Si on Ga's site with added H near the interface of pseudomorphic Al0.25Ga0.75N on GaN(0001) (4.2 Å into the Al0.25Ga0.75N from interface 1, the Ga face, (0001), of GaN against Al0.25Ga0.75N) was studied in HISS (remark: one site in one model; the passivant doesn't stay bonded at the defect; its depth differs with its charge; the same calculation in HSE06 missed its lab check), where its +2/0 CTL relative to the GaN VBM equals 2.92 eV. layered hexagonal phase of AlN containing zinc at 16.7% and titanium at 16.7% of the cation sites, constrained to stay flat (Al32Zn8Ti8N48 SQS supercell, one configuration, coherent with wurtzite (0001) at -2% biaxial strain) was studied in r2SCAN+rVV10, where its ECN(Al) equals 3.3, its mean bond length around Al equals 1.787 Å, its ECN(Zn) equals 3.2, its mean bond length around Zn equals 1.874 Å, its ECN(Ti) equals 3.5 and its mean bond length around Ti equals 1.856 Å. Within RPBE on r2SCAN geometries, a Mn_Al center in RhAl (rhodium aluminide) (Pm-3m) (chemical potentials bounded by the elemental phases or spontaneous vacancy formation, competing compounds not considered) (remark: not checked against measurements) is found to have a solution energy of Mn under Rh-rich conditions, relative to bulk Mn of -0.74 eV and a solution energy of Mn under Al-rich conditions, relative to bulk Mn of 0.85 eV. titanium cluster (n = 2) on a monolayer MoS2 support (lowest-energy structure found, unreacted with the surface) was studied in rev-vdW-DF2 (remark: the same calculation in r2SCAN+rVV10 missed its lab check; the intact adatom is only metastable; rests on an intact structure that is metastable against reacting with the surface), where its energy per atom to break the cluster up completely into isolated adatoms on the surface equals 0.53 eV and its binding energy of one atom to the rest of the adsorbed cluster, relative to an isolated adatom (positive if bound) equals 1.05 eV. the reactant complex of the gas-phase abstraction Ir(MeCp)(chd) + F → Ir(cyclo[CH2CHCHCHCHCH])(MeCp) + HF (doublet; chd: 1,3-cyclohexadiene) was studied in r2SCAN-D4//ωB97X-D3(BJ) (remark: not checked against measurements), where its ΔH_298 with respect to the isolated reactants equals -242.1 kJ/mol. The reaction C=C + NH3 → C(NH2)-CH of one molecule with one C=C bond in a-C:H with 36 at.% H (modeled as C96H54) (at one 1.34 Å bond picked as typical, with the attacked C bonded to 1 H and 2 C, and the double bond's other C to 3 C at angles of 117° and 126° to the bond) was studied in transition-state theory on r2SCAN+rVV10 (remark: not checked against measurements; the glass is a bond-switching model; no tunnelling or back reaction), where its common logarithm of the preexponential factor A in s⁻¹ (T = 900 °C, zero-point contribution included) equals 12.7. An N atom (in C6H17HfN2O; bonded to 2 C and Hf, and to Ga of the surface) of the adsorbed product of the step O-Hf(NEtMe)3* + H2O → O-Hf(NEtMe)2(OH)* + HNEtMe (earlier: Hf(NEtMe)4 binds at O-H and loses NEtMe as HNEtMe) on InGaZnO4 (amorphous, 6.9 surface OH per nm²) (surface coverage 0.86 nm⁻²) was studied in PBEsol ΔSCF on r2SCAN+rVV10 geometries (remark: not checked against measurements; one small patch, and a learned potential made the glass; the surface is metastable, as it has a lower form; the product may have lower forms), where its N 1s BE shift with respect to N attached to 2 C and one Hf in gas-phase tetrakis(ethylmethylamino)hafnium equals 0.13 eV. an adsorbed Mg4 cluster on the basal plane of monolayer 1T-HfS2 (lowest-energy structure found, unreacted with the surface) was studied in DFT-PBEsol (remark: the same calculation in r2SCAN+rVV10 missed its lab check; the flat form isn't level), where its energy per atom to break the cluster up completely into isolated adatoms on the surface equals -0.30 eV, its binding energy of one atom to the rest of the adsorbed cluster, relative to an isolated adatom (positive if bound) equals -0.50 eV, its per-atom energy with the bulk metal as zero equals 0.26 eV, its per-atom atomisation energy of the adsorbed cluster into gas-phase atoms, leaving the clean slab equals 1.45 eV and its fragmentation energy into adsorbed clusters of 2 and 2 atoms equals -0.15 eV. Mg substituting for Al at the Σ3 (112)[1-10] symmetric tilt grain boundary in IrAl with the CsCl structure (solute on the roomiest Al site, 0.88 nm² of boundary per solute atom) was studied in DFT-r2SCAN (remark: not checked against measurements), where its segregation energy from substitutional solution in the IrAl bulk (negative when the solute is bound) equals 0.08 eV. Within PBEsol ΔSCF on r2SCAN+rVV10 geometries, a Cl atom (bonded to Zr; one of 4 alike) of intact adsorbed ZrCl4 on a-Si2N2O carrying 1.7 NH2, 3.4 OH and 3.4 NH groups per square nanometre (surface coverage 0.85 nm⁻²) (remark: its lab check passed, but had no case like this; one small patch, and a learned potential made the glass; the surface is metastable, as it has a lower form) is found to have a Cl 2p3/2 binding energy (referenced to the vacuum level of the adsorbate-free surface, calibrated to one measured line) of 203.64 eV. An ordered monolayer of the carboxylic acid C12H24O2 (R-COOH → RCOO* + H*, R = undecyl, H* on a surface anion) on clean monoclinic ZrO2(-111) (molecules packed at 4.51 per nm², 2 to a cell) was studied in rev-vdW-DF2 (remark: this kind of calculation missed its lab check; such changes were mostly too negative), where its vacuum level shift ΔE_vac on coating, excluding band bending equals -1.25 eV. Within HISS, one N atom replacing one O atom in amorphous In-Ga-Zn oxide (In:Ga:Zn atomic ratio 3:1:2) (O site with Zn–O bonds of 1.93 and 2.22 Å and In–O bonds of 2.17 and 2.26 Å before substitution) (remark: a learned potential made the glass; not checked against measurements, and a related check on crystals missed; a single hole may be bound too weakly; one site in one model; includes a lasting rearrangement of the glass) is found to have a (+/0) thermodynamic transition level below the conduction band edge of 1.08 eV and a (+/0) thermodynamic transition level above the valence band edge of 1.79 eV. Within HSE06 on r2SCAN geometries, an O atom (bonded to 1 In and 2 Ga; 1.93 Å from the defect) at interstitial H (charge +1; as a hydroxyl; nearest metals Ga at 2.4 Å, In at 2.6 Å, Ga at 2.7 Å, Ga at 2.7 Å and In at 3.2 Å) in amorphous In-Ga-Zn oxide (In:Ga:Zn = 3:2:1) (remark: such values missed their lab check; a learned potential made the glass) is found to have a C_Q(¹⁷O) of 5.70 MHz. C replacing Si at the coincidence heterointerface of the tetragonal polymorph of MoSi2, (110) face, and the N-terminated (111) face of TiN (1 solute per 0.71 nm², 4:9 surface unit cell match, twist angle 0.1°, TiN strain 0.9% and 0.6%) was studied in DFT-r2SCAN (remark: this method missed its lab check; an idealized interface, with no sites tried inside the TiN; the fracture surfaces are metastable), where its change in ideal work of separation per segregant atom, Rice-Wang thermodynamic model, segregant on the TiN fracture surface (negative if embrittling) equals 0.25 eV and its change in work of separation per unit area, solute on the TiN fracture surface equals 0.06 J/m^2. Within DFT-r2SCAN, an O atom (bonded to 1 In and 3 Zn; 2.85 Å from the defect) at an O vacancy holding two H (charge 0; as two H on metals; the missing O was bonded to 4 Zn; nearest metals Zn at 1.9 Å, Zn at 1.9 Å, Zn at 2.3 Å, Zn at 2.4 Å and Zn at 3.1 Å) in amorphous In-Zn oxide (In:Zn = 1:5) (remark: not checked against measurements; a learned potential made the glass; with the core hole its sign may differ) is found to have an initial-state O 1s core-level binding energy shift relative to the O average in the defect-free film of -0.33 eV and a defect-induced initial-state shift in the O 1s binding energy of the same atom of -0.12 eV. Within DFT-HSE06, interstitial H in the GeO2/Ge(111) interface region (2.9 Å into Ge from interface 1, 1 Ge bonds at q = +1, 1 Ge bonds at q = -1) (remark: one site in one model; a metastable level; its depth differs with its charge; this method missed its lab check) is found to have a +1/-1 CTL with respect to the VBM of Ge of 0.33 eV. The Al_Mg-V_Mg associate in MgO (magnesium oxide) (charge 0, spin 1/2, about Cs symmetry, nucleus: Al with 6 O at 1.91 to 2.06 Å, part of the defect, 3.58 Å from the atom with the most spin) was studied in DD-PBE0 on HSE06 geometries (remark: HSE06, which gave the structure, may spread the hole too far; its structure isn't quite that of the measured centre; the isotropic part lacks core polarization), where its ²⁷Al isotropic hyperfine coupling constant equals -0.70 MHz and its axial part b of the aluminum-27 hyperfine interaction (A∥ = A_iso + 2b) equals 0.40 MHz. Within DFT-r2SCAN, an In atom (bonded to 6 O at 2.09 to 2.33 Å) in amorphous 1:4:1 indium-gallium-zinc oxide (no defects, quench #5) (remark: such values missed their lab check, which had only other elements; a learned potential made the glass; the sign means little, as η is near 1) is found to have a C_Q(¹¹⁵In) of -162 MHz and an asymmetry η_Q of the quadrupole coupling tensor of 0.91. Within B2GP-PLYP-D3(BJ)//ωB97X-D3(BJ), the gas-phase dissociation V(O)Et3 → VEt3 + O (remark: not checked against measurements) is found to have an energy required to break the bond at T = 0 K of 7.30 eV. A Ni_Al center in alpha-alumina (charge -1, spin 1, about C3 symmetry, nucleus: Al with 6 O at 1.83 to 2.01 Å, 2.76 Å from the atom with the most spin, mean of 3 alike) was studied in r2SCAN on HSE06 geometries, where its ²⁷Al C_Q equals 1.61 MHz and its N↑ − N↓ in the atom's Voronoi cell equals -0.001 electrons. Within ωB97M-V//r2SCAN+rVV10, the etch reaction 1/2 La2O3(s) + 3 HCl(g) + TMEDA(g) → LaCl3(TMEDA)(g) + 1.5 H2O(g) (TMEDA = tetramethylethylenediamine) of La2O3 (bulk) (P-3m1) (remark: only r2SCAN+rVV10 has a lab check's verdict) is found to have an overall reaction energy per removed atom of -1.66 eV. Within r2SCAN+rVV10, the band of the bend of OH bonded to Hf and Si (the lower in wavenumber of 2 such; one mode per cell) at the reacting site before the step Hf-O-H* + SiH(NMe2)3 → Hf-O-SiH(NMe2)2* + HNMe2 (earlier: HfCl4 binds at O-H and loses Cl as HCl, then H2O replaces the grafted group's Cl with OH, releasing HCl (three times)) on hydroxylated (101) face of α-cristobalite SiO2 with 4.9 OH nm⁻² present as single silanols (computational cell 1.6 nm² in area) (remark: such values missed their lab check in r2SCAN+rVV10; less sure, as it couples to atoms that were held) is found to have a harmonic vibrational frequency of 521 1/cm. In substituting for one Al atom at a depth of 4.2 Å in Al/Ru-terminated RuAl(110) was studied in rev-vdW-DF2, where its vertical offset of In above the highest atoms of the clean substrate equals -4.19 Å, its In offset from the lattice site equals 0.03 Å, its shortest In–Ru distance equals 2.65 Å, its shortest In–Al distance equals 2.99 Å, its Bader net atomic charge Q(In) equals 0.44 e and its maximum host-atom displacement Δr_max equals 0.11 Å. An O atom (of a hydroxyl; neighbours In at 2.14 Å (which has 5 O), In at 2.18 Å (6 O), In at 2.59 Å (6 O); H at 1.003 Å; 1.0 Å from the defect) at interstitial H (charge -1; as a hydroxyl; nearest metals In at 2.6 Å, In at 2.6 Å, In at 2.6 Å, Ga at 2.7 Å and Zn at 2.9 Å) in amorphous In-Ga-Zn oxide (In:Ga:Zn = 5:1:6) was studied in LAK ΔSCF on r2SCAN geometries (remark: a learned potential made the glass; it may ionize in a larger cell; metals trap two of the electrons, and in HSE06 such forms are almost never as stable as charge +1; includes a lasting rearrangement of the glass; without the cell's charged background, about 0.2 eV higher per unit of positive charge), where its O 1s BE shift vs. mean O BE of the defect-free film equals 1.34 eV.